Calculated properties

a-InGaZnO<sub>4</sub> cooled at a rate of 3 × 10¹² K/s, O atom (bonded to 1 In, 1 Ga and 2 Zn; 3.61 Å from the defect) at an O vacancy holding one H (charge -1; as H on metal; the missing O was bonded to 3 Ga; nearest metals Ga at 1.7 Å, Ga at 2.0 Å, Ga at 2.2 Å, Ga at 3.0 Å and Zn at 3.3 Å) by r2SCAN (remark: not checked against measurements; a learned potential made the glass; metals trap two of the electrons, and in HSE06 such forms are almost never as stable as charge +1; without the cell's charged background, about 0.2 eV higher per unit of positive charge; with the core hole its sign may differ) -> O 1s BE shift (initial state only) vs. mean O BE of the defect-free film 0.04 eV, initial-state O 1s core-level shift (CLS) from the same atom's binding energy in the pristine structure -0.22 eV
indium gallium oxide (amorphous, 1 In per 1 Ga), Ga atom (bonded to 6 O; 3.62 Å from the defect) at interstitial H (charge -1; as H on metal; nearest metals In at 1.8 Å, In at 2.1 Å, Ga at 2.7 Å, In at 3.2 Å and Ga at 3.4 Å) by HSE06 on r2SCAN geometries (remark: such values missed their lab check; a learned potential made the glass; usually not the lowest form at this charge; includes a lasting rearrangement of the glass) -> nuclear quadrupole coupling constant C_Q of ⁷¹Ga -13.7 MHz
cobalt (Co) in P6<sub>3</sub>/mmc, no. 194, under [2-1-10] uniaxial tensile stress by PBEsol -> σ<sub>true</sub> (tension, ε = 1%) 2.95 GPa, σ<sub>true</sub> (tension, ε = 2.5%) 6.74 GPa, σ<sub>true</sub> (tension, ε = 5%) 11.2 GPa, σ<sub>true</sub> (tension, ε = 6.2%) 12.4 GPa, σ<sub>true</sub> (tension, ε = 7.5%) 13.2 GPa, σ<sub>true</sub> (tension, ε = 8.1%) 13.3 GPa
amorphous Ga<sub>2</sub>O<sub>3</sub>, Ga atom (bonded to 5 O; 3.71 Å from the defect) at interstitial H (charge -1; as H on metal; nearest metals Ga at 1.6 Å, Ga at 1.8 Å, Ga at 2.8 Å, Ga at 2.8 Å and Ga at 3.0 Å) by HSE06 on r2SCAN geometries (remark: such values missed their lab check; a learned potential made the glass; usually not the lowest form at this charge; includes a lasting rearrangement of the glass) -> nuclear quadrupole coupling constant C_Q of ⁷¹Ga -18.9 MHz
B GB diffusion in fcc Cu (along the Σ3(111)[1-10] STGB) by RPBE (remark: the same calculation in r2SCAN missed its lab check) -> interstitial B migration energy along [1-10] 0.69 eV, interstitial B migration energy along [11-2] 0.69 eV
adsorbed C<sub>2</sub>H<sub>4</sub> on rutile SnO<sub>2</sub>(110) after fluorination to 4.7 terminal plus 4.7 bridging F per nm², molecular adsorbate, areal density 0.78 nm⁻² by r2SCAN+rVV10 (remark: not checked against measurements; depends on the slab's thickness) -> adsorption energy (negative if bound) -0.43 eV
a-TeO<sub>2</sub>, reaction Te-O + H2O → Te-OH + H-O of one molecule with one Te-O bond, local geometry of one site selected for a low transition state: Te–O 2.13 Å, Te–O–Te 112°, 4 O nearest neighbours at the attacked Te, 2 Te at the leaving O by r2SCAN on r2SCAN+rVV10 geometries (remark: the same calculation in r2SCAN+rVV10 missed its lab check on reaction energies; a learned potential made the glass) -> energy change on reaction, starting from the free gas and the gas-free glass (negative when favoured) -0.32 eV
Ru<sub>2</sub>Al<sub>3</sub> in I4/mmm, no. 139, vacancy-mediated zinc diffusion, on the Al sublattice, in a pair with one Al vacancy by PBEsol on r2SCAN geometries (remark: not checked against measurements) -> vacancy–solute binding energy, positive for attraction -0.02 eV